Calculated properties

formula & space group & case & method & remark & result \\
\hline
polar orthorhombic (Pca21) HfO2 with Y on 12.5% of the cation sites and Ta on 12.5% of the cation sites & - & stress-free, one quasi-random Hf24Y4Ta4O64 cell, single domain, axis 1 the long one and 3 along the polarization as counted from fluorite & r²SCAN & not checked against measurements & elastic tensor component C$_{11}$ 337 GPa; elastic tensor component C$_{22}$ 392 GPa; elastic tensor component C$_{33}$ 382 GPa; elastic tensor component C$_{23}$ 127 GPa; elastic tensor component C$_{13}$ 97 GPa; elastic tensor component C$_{12}$ 130 GPa \\
aminated m-HfO$_{2}$(001) with 3.8 bridging NH$_{2}$/nm² and 3.8 bridging OH/nm² & - & surface Hf atom (bonded to 5 O and N, and to Cl of the adsorbate; 1.2 Å below the adsorbate-free surface's top heavy atom) beside the adsorbed product of the step N-H* + HfCl4 → N-HfCl3* + HCl, coverage 0.95 per nm² & PBEsol ΔSCF on r2SCAN+rVV10 geometries & its lab check passed, but had no case like this; the surface is metastable, as it has a lower form; its calibration, in a metal, may not carry over; the product may have lower forms; less sure for a transition metal in a compound & Hf 4f7/2 core ionization energy (relative to the vacuum level of the surface with no adsorbate, calibrated using one experimental peak) 20.20 eV \\
ordered Sc$_{0.125}$Al$_{0.875}$N & Cm & Ni at the Sc position, an ordered alloy, with the pure elements as reservoirs & rev-vdW-DF2 with HSE06 band edges & not checked against measurements & defect formation enthalpy with the Fermi energy at midgap 4.95 eV; most stable charge state with the Fermi level at midgap 0.00 e \\
adsorbed Ti cluster of size n = 2 on an isolated MoS$_{2}$ monolayer with a 1/16 fraction of S vacancies in its top S plane & - & lowest form found, unreacted with the surface & r2SCAN+rVV10 & this method missed its lab check; rests on an intact structure that is metastable against reacting with the surface; the flat form isn't level & E$_{form}$ per atom (vs. bulk metal) 0.78 eV; cohesive energy per atom of the adsorbed cluster, including its bonding to the surface, vs. free atoms (positive = bound) 4.09 eV \\